Simulation summary

At the PBEsol level, Se substituting for As (next to 6 Na and 3 Sr) in NaSrAs (P-62m) (1 in 9) (remark: doubtful) shows a total magnetization of the cell of 0.362 μ_B and a largest atomic spin magnetic moment of 0.008 μ_B.
According to r2SCAN, a neutral P vacancy (next to 4 In) in In2AlP3 (P3m1) (24-atom cell) (remark: doubtful: the moment doesn't fit the electron count, so bands are partly filled on this k-mesh) has a total magnetization of the cell of 0.775 μ_B and a largest atomic spin magnetic moment of 0.071 μ_B.
According to PBE+D3(BJ), Te_Br in tetragonal ordered CsCl0.5Br0.5 (P4/mmm, no. 123) (doped at 1 in 8, biaxially strained by +1.2% in the (001) plane) has a total magnetization of the cell of 1 μ_B and a largest atomic spin magnetic moment of 0.407 μ_B.
According to HSE06, Ti substituting for Sc in NiAs-type ScTe (P63/mmc) (under +1% of biaxial strain in the (0001) plane, 1 in 18) has a total magnetization of the cell of 2.131 μ_B and a largest atomic spin magnetic moment of 1.572 μ_B.
According to revTPSS, neutral Sb_S in a sheet of GeSb2STe3 (28-atom supercell) (remark: doubtful) has a total magnetization of the cell of 0.039 μ_B and a largest atomic spin magnetic moment of 0.003 μ_B.
At the HSEsol level, Bi_Cd in tetragonal ordered Zn0.5Cd0.5Te (P-4m2, no. 115) (with 25% bismuth) (remark: doubtful) shows a total magnetization of the cell of 0.250 μ_B and a largest atomic spin magnetic moment of 0.100 μ_B.
At the r2SCAN level, Pb_Y in tetragonal YInGa2N4 (I-4, no. 82) (1 in every 4 substituted) (remark: doubtful) shows a total magnetization of the cell of 0.374 μ_B and a largest atomic spin magnetic moment of 0.059 μ_B.
At the SCAN level, Mn_Si (next to 4 Ge) in monoclinic Ge2Si (C2/m, no. 12) (with 25% manganese) shows a total magnetization of the cell of 3.073 μ_B and a largest atomic spin magnetic moment of 3.527 μ_B.
At the r2SCAN level, neutral Va_Rb (site 1 of 2) in monoclinic Rb4AgFeF8 (C2/m, no. 12) (28-atom supercell) (remark: not the ground state) shows a total magnetization of the cell of 9 μ_B and a largest atomic spin magnetic moment of 3.960 μ_B.
According to r2SCAN, Ag_Ba in monoclinic Ba2LaTaO6 (C2/m, no. 12) (1 in every 8 substituted) has a total magnetization of the cell of 1 μ_B and a largest atomic spin magnetic moment of 0.292 μ_B.
According to PBEsol, C_N (site 4 of 8) in monoclinic ordered Ge1.5Si1.5N4 (Pm, no. 6) (1 in every 16 substituted) has a total magnetization of the cell of 1 μ_B and a largest atomic spin magnetic moment of 0.242 μ_B.
According to r2SCAN+D4, Br_Te in rhombohedral Bi2TeI (R-3m, no. 166) (with 25% bromine) (remark: doubtful) has a total magnetization of the cell of 0.380 μ_B and a largest atomic spin magnetic moment of 0.157 μ_B.